DFT results

With r²SCAN, we obtain for triclinic V2Na3O5 in P-1 a magnetic moment per atom of 0.30 μB per atom.
With r²SCAN, we obtain for tetragonal BeSb2 in I41/amd a magnetic moment per atom of 0.00 μB per atom.
Calculations on orthorhombic Be3Ir2Rh2B in Cmmm with PBE yield a magnetic moment per atom of 0.00 μB per atom.
Calculations on trigonal Ba2BO3Br in P-3m1 with r²SCAN yield a magnetic moment per atom of 0.00 μB per atom.
With r²SCAN, we obtain for InAlP2 in Pna21 a magnetic moment per atom of 0.00 μB per atom.
With r²SCAN, we obtain for monoclinic W2CrLiO8 in P2 a magnetic moment per atom of 0.00 μB per atom.
Calculations on monoclinic AuPdRbCl4 in P21/m with r²SCAN yield a magnetic moment per atom of 0.00 μB per atom.
With PBE+U, we obtain for tetragonal CrCo2F6 in P42/mnm a magnetic moment per atom of 0.00 μB per atom.
Calculations on ThMnZnGe2 in P42/mmc with r²SCAN yield a magnetic moment per atom of 0.00 μB per atom.
Calculations on Sr2NBr in R-3m with PBE yield a magnetic moment per atom of 0.00 μB per atom.
Calculations on orthorhombic ZrCuTlTe3 in Cmcm with r²SCAN+rVV10 yield a magnetic moment per atom of 0.00 μB per atom.
Calculations on orthorhombic Cu3Sr2O5 in Cmmm with r²SCAN yield a magnetic moment per atom of 0.00 μB per atom.
Calculations on orthorhombic NiCuS6 in P21212 with r²SCAN+rVV10 yield a magnetic moment per atom of 0.00 μB per atom.
With r²SCAN+U, we obtain for monoclinic ReMnPb2O6 in P2/c a magnetic moment per atom of 0.00 μB per atom.
Calculations on orthorhombic Mn3Sr2AsP3 in Imm2 with r²SCAN yield a magnetic moment per atom of 0.00 μB per atom.
Calculations on orthorhombic VInCu2Ba4O10 in Fmm2 with r²SCAN yield a magnetic moment per atom of 0.00 μB per atom.
Calculations on Ca2HfSe4 in I-42d with r²SCAN yield a magnetic moment per atom of 0.00 μB per atom.
Calculations on rhombohedral WNb3GdC5 in R3m with r²SCAN yield a magnetic moment per atom of 0.70 μB per atom.
Calculations on rhombohedral MoNb2KF6 in R-3m with r²SCAN+U (remark: the magnetic order is undecided) yield a magnetic moment per atom of 0.01 μB per atom.
Calculations on tetragonal Be12Nb in I4/mmm with PBE yield a magnetic moment per atom of 0.00 μB per atom.
With r²SCAN+U, we obtain for monoclinic V2CaSiO6 in Cc a magnetic moment per atom of 0.40 μB per atom.
With r²SCAN+rVV10, we obtain for rhombohedral In2Po2Te in R3m a magnetic moment per atom of 0.00 μB per atom.
With r²SCAN, we obtain for LiTi2Tc in Fm-3m a magnetic moment per atom of 0.00 μB per atom.
Calculations on cubic PaCsO3 in Pm-3m with r²SCAN yield a magnetic moment per atom of 0.00 μB per atom.